| formula | symmetry | functional | result | lab value |
|---|---|---|---|---|
| Cu2MoO4 | Fddd | r2SCAN+U+rVV10 | density 4.28 g cm⁻³; formation energy ΔE_cp relative to the most competing phases 124 meV per atom | - |
| zinc-blende beryllium telluride | - | DFT (r2SCAN) | density 5.01 g cm⁻³; formation energy ΔE_cp relative to the most competing phases -465 meV per atom; E_coh 3.50 eV/atom | density = 5.09 g/cm³ (zincblende, calculated density), cohesive energy = 661 kJ/mol (heats of formation) |
| Y3Ca5S8 | R-3m | r2SCAN+rVV10 | density 3.44 g cm⁻³; formation energy ΔE_cp relative to the most competing phases 17 meV per atom; E_coh 5.45 eV/atom; DOS at E_F 0.30 per eV per atom | - |
| GaZrY | I4/mmm | DFT (r2SCAN) | density 5.82 g cm⁻³; formation energy ΔE_cp relative to the most competing phases 16 meV per atom; E_coh 4.74 eV/atom; DOS at E_F 0.81 per eV per atom | - |